crystal & symmetry & system & method & remark & electron affinity [eV] & experiment \\
\hline
ordered Zr0.5Ti0.5O2 & Pmma, no. 51 & (100)-oriented surface, 3.9-Å-thick slab & r2SCAN+rVV10 & - & 4.1 & - \\
Ba2HfO4 & I4/mmm & (001) surface, 20.4 Å film & MS2 & - & 0.7 & - \\
As2Ga3N & P3m1, no. 156 & (11-20)-oriented surface, 5.6-Å-thick slab & PBEsol+D3(BJ) & - & 4.5 & - \\
β-N4Sn3 & - & (0001)-oriented surface, 3.5-Å-thick slab & PBE+D3 & - & 4.9 & - \\
N2SiZn & P3m1, no. 156 & (11-20)-oriented surface, 7.7-Å-thick slab & DFT-LDA & - & 4.5 & - \\
magnesium tin oxide (MgSn3O4) & I4mm, no. 107 & two-dimensional structure, 2 monolayers & HSE06@PBE & doubtful & 2.4 & - \\
GeSi5 & Imm2, no. 44 & (100)-oriented surface, slab thickness 7.8 Å, H-passivated & DFT-LDA & - & 3.7 & - \\
indium aluminum oxide (InAlO3) & C2/m, no. 12 & (100)-oriented surface, 12.8-Å-thick slab & DFT (PBE) & - & 4.2 & - \\
6H-SZn & P63mc, no. 186 & (10-10)-oriented surface, 7.6-Å-thick slab & DFT (PBEsol) & - & 4.1 & SZn (zincblende, F-43m): electron affinity = 3.9 eV \\
alpha-OSn & - & two-dimensional structure, 5 monolayers & optB88-vdW & - & 3.6 & OSn (P4/nmm): electron affinity = 3.8 eV (printed film about 4 nm thick, UPS) \\
calcium vanadium oxide (CaV2O6) & C2/m, no. 12 & (010)-oriented surface, 7.3-Å-thick slab & DFT (PBE) & - & 4.3 & - \\
In2PAs & R3m & (11-20) surface, 8.6 Å film & PBE+D3(BJ) & - & 4.1 & - \\
lutetium fluoride (LuF3) & P-3c1, no. 165 & (0001)-oriented surface, 6.8-Å-thick slab & optB88-vdW & - & 2.3 & - \\
HfSe & P-6m2 & (11-20) surface, 7.0 Å film & rSCAN & - & 3.5 & - \\
sodium yttrium sulfide (NaYS2) & R-3m, no. 166 & (11-20)-oriented surface, 4.0-Å-thick slab & PBE0@PBE & - & 1.9 & - \\
AuGaTe2 & P3m1 & (11-20) surface, 4.4 Å film & DFT (PBEsol) & - & 3.7 & - \\
In3P2Sb & I-4m2 & (100) surface, 4.3 Å film & DFT (PBEsol) & - & 3.7 & - \\
ordered Ga0.8Al0.2P & - & (100) slab, roughly 9 Å in thickness, corresponding to a {310} face of the cubic parent & DFT (PBE) & - & 3.4 & - \\
Sr2ZnWO6 & P21/c & (010) surface, 5.6 Å film & PBE0@PBE & - & 1.5 & - \\
As2S6TiTl2 & P-3, no. 147 & (10-10)-oriented surface, 11.4-Å-thick slab & DFT (PBE) & - & 3.9 & - \\
Na2HCl & - & (11-20) film, about 7 Å thick ({110} on the underlying cubic axes) & DFT-LDA & - & 1.8 & - \\
sodium yttrium chloride (Na3YCl6) & R-3, no. 148 & (11-20)-oriented surface, 7.0-Å-thick slab & DFT (PBEsol) & - & 2.4 & - \\
Zr3TiSe8 & Pmm2 & sheet, 2 layers & r2SCAN+D3(BJ) & doubtful & 5.6 & - \\
o-HfO2 & Pca21, no. 29 & (100)-oriented surface, 10.4-Å-thick slab & revPBE & doubtful: the cells may differ in a second way, such as a distortion that only some of them made, so their differences needn't come from the stated change & 2.9 & HfO2 (phase not stated): electron affinity = 2.5 eV \\
aluminum nitride (AlN) & - & (001) slab, with a thickness of about 8 Å & HSE06@PBE & - & 1.2 & - \\
AuInTe2 & R3m & (11-20) surface, 9.3 Å film & DFT (PBE) & - & 4.3 & - \\
Al3As3GaSb & Cm, no. 8 & (010)-oriented surface, 10.2-Å-thick slab & DFT-LDA & - & 4.7 & - \\
AlAsGaSb & P3m1, no. 156 & (11-20)-oriented surface, 4.2-Å-thick slab & HSE06@PBE & - & 3.5 & - \\
GaAlO3 & R3c & (11-20) surface, 4.9 Å film & DFT (PBE) & - & 4.9 & - \\
thallium selenide (TlSe) & I4/mcm, no. 140 & (101)-oriented surface, 5.2-Å-thick slab & DFT-LDA & - & 4.1 & - \\
InS & - & P substituting for S in a sheet, 5.56% P & HSE06 hybrid DFT & - & 5.5 & - \\
Al2As2GaSb & P3m1, no. 156 & (11-20)-oriented surface, 8.3-Å-thick slab & DFT (PBEsol) & - & 4.2 & - \\